Simulation summary

We ran r2SCAN on a (010) slab of orthorhombic ordered Hg0.4Zn0.6S0.4Te0.6 [Imm2, #44] (6.4 Å thick layer) and found that its electron affinity is 4.2 eV.
When a (110) slab of tetragonal ordered Ga0.4Al0.6N [I4/mmm, #139] (8.2 Å thick layer) is calculated with HSE03, the electron affinity is 2.3 eV.
We ran HISS+SOC on a (010) slab of orthorhombic Cd3S2Te [Fdd2, #43] (6.4 Å thick layer) and found that its electron affinity is 3.6 eV.
When a (110) slab of orthorhombic Sr2MgBi2 [Cmc21, #36] (4.7 Å thick layer) is calculated with HSE06, the electron affinity is 2.6 eV.